Calculated properties

Q: What does rev-vdW-DF2 give for CH3CH(CH3)N adsorbed on Al-terminated θ-CuAl2(001) (remark: this method missed its lab check)?
A: The formation energy (against CH4(g), NH3(g) and H2(g)) is 0.54 eV.

Q: What does HSE06 on r2SCAN+rVV10 geometries give for brookite TiO2 with 2 Ca for Ti and 2 O vacancies in 8 formula units (most stable configuration found, fully relaxed cell, P21 symmetry) (remark: not checked against measurements; the brookite cell is probably only metastable; the brookite cell is partly reconstructed; the brookite cell's phonons weren't tested)?
A: The calculated band gap is 4.47 eV.

Q: What does r2SCAN give for an added hydrogen atom in amorphous Ti42Si8N50 (in one cell, at the most stable site, with nearby atoms Si 1.50, Ti 2.19, N 2.40 Å away, without zero-point energy) (remark: not checked against measurements; the glass itself settled at a site, which makes this unsure; a learned potential made the glass)?
A: The solution energy at the most stable site (per atom, from H2 gas) is -0.84 eV.

Q: What does r2SCAN give for Ru on Ag's site at the intrinsic stacking fault on (111) in Ag [No. 225]?
A: The Bader charge of Ru (on the site nearest the fault plane) is 0.01 e, the distance from Ru to its nearest atom (on the site nearest the fault plane) is 2.875 Å, the Bader charge of Ru (far from the fault) is 0.04 e, the distance from Ru to its nearest atom (far from the fault) is 2.875 Å and the relaxation volume (far from the fault) is -2.8 Å³.

Task: estimate the rev-vdW-DF2 on r2SCAN+rVV10 geometries result for one H2O molecule in a-SiOCN (11 at.% H, Si40O40N18C10H14 supercell) (min.-energy site, 1 cell, d(center–nearest atom) = 2.21 Å in pristine glass, min. contact d(H···O) = 1.85 Å) (remark: not checked against measurements; the glass is a bond-switching model; for the intact gas, which may also react with the glass).
Answer: solution energy (from the free gas, negative if bound) -0.73 eV

Q: What does PBE0-D3(BJ) give for the gas-phase reaction SiF3(NHEt) → SiF3 + NHEt?
A: The Si-N distance to the leaving ligand in the reactant is 1.669 Å, the total Wiberg-Mayer bond order to the leaving ligand is 0.91, the relaxed force constant of the bond that breaks is 524 N/m, the Bader charge on the leaving ligand in the reactant is -0.74 e and the electronic dissociation energy to unrelaxed fragments is 475 kJ/mol.

Q: What does HSE06 give for Cu at the Hf position in monoclinic HfO2 (charge -2, spin 1/2, about C1 symmetry, nucleus: O with 1 Cu at 1.96 Å and 3 Hf at 2.12 to 2.23 Å, 1.96 Å from the atom with the most spin)?
A: The net p spin on the atom (in its PAW sphere) is 0.037 electrons.

Q: What does r2SCAN give for a missing Al atom in Al3Ta [No. 139] (Strukturbericht D0_22) (remark: this method missed its lab check on diffusion in compounds)?
A: The migration barrier (in the basal plane) is 1.19 eV, the activation energy of diffusion, formation plus migration (in the basal plane, stoichiometric crystal at 300 °C) is 2.87 eV, the migration barrier counted from the lowest metastable state on its path (in the basal plane) is 0.67 eV, the migration barrier (along c) is 1.37 eV and the activation energy of diffusion, formation plus migration (along c, stoichiometric crystal at 300 °C) is 3.05 eV.

Task: estimate the transition-state theory on rev-vdW-DF2//r2SCAN+rVV10 result for the reaction O-H* + Ru(dmbd)(CO)3 → O-Ru(CO)3(dmbd·H)* (Ru(dmbd)(CO)3 = tricarbonyl(2,3-dimethylbutadiene)ruthenium) on OH-terminated amorphous TiO2 (4.1 OH nm⁻²) (1.46 nm² supercell, gas pressure 10 Pa) (remark: this method missed its lab check on sticking probabilities; a lower path may exist; one patch of a glass that a learned potential made; the product can fall back, so it assumes a further step that takes 1 s).
Answer: log10 of the net rate per site in s⁻¹, ignoring competing reactions (150 °C) -10.8, log10 of the net rate per site in s⁻¹, ignoring competing reactions (250 °C) -11.6, log10 of the net rate per site in s⁻¹, ignoring competing reactions (350 °C) -12.2 and log10 of the net rate per site in s⁻¹, ignoring competing reactions (450 °C) -12.6

Task: estimate the optB88-vdW//rev-vdW-DF2 result for the reaction SiF* + H* → HF* + Si* on Si-terminated hexagonal MoSi2(10-11) (remark: not checked against measurements).
Answer: reaction energy (each species adsorbed separately) 1.56 eV

Task: estimate the rev-vdW-DF2 result for the MoNF adsorbate on the mixed molybdenum/nitrogen termination of beta-Mo2N(001).
Answer: net Bader charge on the adsorbate -0.70 e, work function change on adsorption (one adsorbate per 1.08 nm²) 0.72 eV and highest harmonic wavenumber of the adsorbate 736 cm-1

Task: estimate the rev-vdW-DF2 result for adsorbed RuO(C2H5)F3 on Ru(0001).
Answer: C-H bond length within the adsorbate 1.22 Å, C-C bond length within the adsorbate 1.52 Å, longest Ru-F bond length within the adsorbate 2.35 Å and Ru-O bond length within the adsorbate 2.09 Å

Q: What does r2SCAN-D4/SMD//B3LYP-D4 give for the aqueous cleavage of the Ga-As bond of Ga(OH)2(H2O)-AsH2 (a cluster model of GaAs) by water (1 further explicit water, in pure water, hydrolysis) (remark: this method missed its lab check; the metal has fewer neighbors than in many solids, so may react far more easily than its film; the metal may hold too few waters; ωB97M-V's barriers on metals are below measured ones)?
A: The Gibbs energy barrier at 25 °C (largest rise from the reactants or any minimum reached first) is 64.0 kJ/mol and the log10 of the Eyring rate per bond in s⁻¹ (25 °C, in pure water) is 1.6.

Q: What does ωB97M-V//ωB97X-D3(BJ) give for allyl cation formation by electron impact in the gas phase (e + Co(C3H5) → C3H5⁺ + Co + 2e) (remark: not checked against measurements)?
A: The thermochemical threshold energy at 0 K is 9.97 eV.

Q: What does HSE06 on r2SCAN geometries give for an In atom (bonded to 5 O; to 6 O without the defect; 2.43 Å from the defect) at an O vacancy holding one H (charge +1; as H on metal; the missing O was bonded to 2 In and 2 Ga; nearest metals Ga at 1.8 Å, Ga at 2.0 Å, In at 2.3 Å, In at 2.4 Å and Ga at 3.4 Å) in amorphous mixed oxide of indium, gallium and zinc in the atomic proportions 4:1:1 (remark: such values missed their lab check, which had only other elements; a learned potential made the glass)?
A: The quadrupole coupling C_Q of ¹¹⁵In is 242 MHz.

Task: estimate the harmonic transition-state theory on optB88-vdW//rev-vdW-DF2 result for the reaction of adsorbed HCOOH with adsorbed F to give adsorbed HCOO and adsorbed HF on Mo(110) pre-covered with 7.1 F atoms per nm² (simulation cell of 1.12 nm² in the surface plane) (remark: the same calculation in rev-vdW-DF2 missed its lab check on clean surfaces' barriers; the layer rearranges into a higher form than its reference, and a lower one may exist).
Answer: log10 of the forward rate constant in s⁻¹ (200 °C, per site at unit coverages) 9.0, log10 of the forward rate constant in s⁻¹ (300 °C, per site at unit coverages) 9.6 and log10 of the forward rate constant in s⁻¹ (400 °C, per site at unit coverages) 10.1

Q: What does HSE06-D3(BJ)//r2SCAN+rVV10 give for the reaction N-H* + SiMe2(nOct)(NMe2) → N-SiMe2(nOct)* + HNMe2 (SiMe2(nOct)(NMe2) = (dimethylamino)dimethyl(octyl)silane) on amorphous Si3N4 with 4.3 NH2 and 4.3 NH per 100 Å² of surface (lateral cell area: 2.33 nm²) (remark: r2SCAN+rVV10 missed its lab check on barriers; its edge-sharing tetrahedra may be unusually reactive; one patch of a glass that a learned potential made; the slab has a lower form)?
A: The activation barrier (from the adsorbed state) is 1.55 eV and the transition-state energy (relative to the separated reactants) is 0.32 eV.

Task: estimate the B3LYP-D4/C-PCM with 12 explicit outer waters result for the uncharged aqueous species [Ti(NH3)(OH)4] (trigonal-bipyramidal geometry, singlet state).
Answer: mean bond length from Ti to ammonia 2.268 Å, mean bond length from Ti to hydroxide 1.858 Å, number of hydrogen bonds donated to the outer waters 5 and number of hydrogen bonds accepted from the outer waters 5

Q: What does ωB97M-V/SMD//B3LYP-D4 with no outer waters give for the aqueous conversion of [In(NH2OH)(OH)(H2O)4]²⁺ (octahedral, singlet, ligand bound by 1 O on N, protonated at amine N) to [In(NH2OH)(OH)(H2O)4]²⁺ (octahedral, singlet, ligand bound by 1 amine N, protonated at O on N) (ligand, in any protonation state: hydroxylamine) (remark: not checked against measurements)?
A: The standard Gibbs energy change at 25 °C is 8.7 kJ/mol.

Task: estimate the HSE06-D3(BJ)//r2SCAN+rVV10 result for the reaction As2(g) → As2* (adsorption of a growth species) on mixed-dimer (2×4) reconstruction of clean InP(001) (2.77 nm² slab cell) (remark: not checked against measurements; a bond of the slab itself opens).
Answer: adsorption energy (negative if bound) -3.38 eV

Task: estimate the a collision-limit estimate on ωB97M(2)//PBE0-D3(BJ) with Lindemann falloff result for the gas-phase reaction AlH2(MeCp) → AlH2 + MeCp (remark: not checked against measurements).
Answer: log10 of an upper bound on the rate constant in s⁻¹ (300 °C, in 100 Pa of N2) -11.9

Q: What does PBE0-D3(BJ)//ωB97X-D3(BJ) give for ZrS⁺ formation from gas-phase ZrS2 (e⁻ + ZrS2 → ZrS⁺ + S + 2e⁻) (remark: not checked against measurements)?
A: The thermochemical threshold energy at 0 K is 11.96 eV.

Task: estimate the PBEsol ΔSCF on r2SCAN+rVV10 geometries result for an N atom (bonded to 2 H and C) of gaseous ethylamine (EtNH2) (gas phase, single molecule).
Answer: core-level N 1s binding energy (from the vacuum level, calibrated to one measured line) 404.91 eV and core-level N 1s binding-energy shift (relative to N bonded to 3 H in gaseous NH3) -0.61 eV

Q: What does r2SCAN+rVV10 give for the reaction O-H* + MoCl5 → O-MoCl4* + HCl at a full inhibitor layer of bis(dimethylamino)dimethylsilane (bound by SiMe2(NMe2)2 + H* → SiC4H12N* + C2H7N; 2.1 per nm²), less one molecule per cell, on OH-terminated amorphous SiO2 (4.1 OH nm⁻²) (lateral cell area: 1.45 nm²) (remark: one patch of a glass that a learned potential made; the reference layer relaxed to a lower form; the slab has a lower form)?
A: The reacting H-Cl distance at the transition state is 1.41 Å, the reacting Mo-O distance at the transition state is 2.04 Å, the reacting O-H distance at the transition state is 1.42 Å and the reacting Mo-Cl distance at the transition state is 2.68 Å.